ordered Sc<sub>0.5</sub>Al<sub>0.5</sub>N [P-6m2] by DFT-LDA -> effective mass of electrons 0.51 mₑ
HfZr<sub>2</sub>O<sub>6</sub> [C2] by DFT (PBEsol) -> effective mass of electrons 0.63 mₑ
Pb<sub>7</sub>S<sub>5</sub>Te<sub>2</sub> [C2/m] by DFT-LDA (remark: doubtful: the gap is so narrow that the bands may be inverted) -> effective mass of electrons 0.11 mₑ
GaAl2B3N6 [P3m1], +4.5% shear strain between [11-20] and [1-100] by WC (remark: doubtful) -> effective mass of electrons 0.59 mₑ
CuAu-ordered AlInAs2 [P-4m2], +1.6% uniaxial strain along [110] by DFT (PBEsol) -> effective mass of electrons 0.05 mₑ
zeta-Nb<sub>2</sub>O<sub>5</sub>, +1.6% uniaxial strain along [010] by DFT (PBEsol) (remark: doubtful: differences from other cells or methods may come from unequal k-meshes, smearings or other settings) -> effective mass of electrons 1.24 mₑ [measured: Nb2O5 (α): electron mass 4 m_e (oxygen-deficient, n-type, Seebeck effect)]
Mg<sub>2</sub>ZnO<sub>3</sub> [P-3m1], -1% biaxial strain in the (11-20) plane by SCAN -> effective mass of electrons 0.34 mₑ
K<sub>2</sub>PbSnICl<sub>5</sub> [Pmmm] by DFT (PBE) -> effective mass of electrons 0.26 mₑ
La8N4S3Se3 [Pm] by DFT (PBEsol) -> effective mass of electrons 0.85 mₑ
Cu2GaAlO4 [P2/m], at 5 GPa by DFT (PBE) -> effective mass of electrons 0.55 mₑ
Cu<sub>2</sub>CdSiTe<sub>4</sub> [I-42m], at 4 GPa by DFT (PBEsol) -> effective mass of electrons 0.19 mₑ
LiPTeO6 [Imma] by r2SCAN meta-GGA -> effective mass of electrons 0.51 mₑ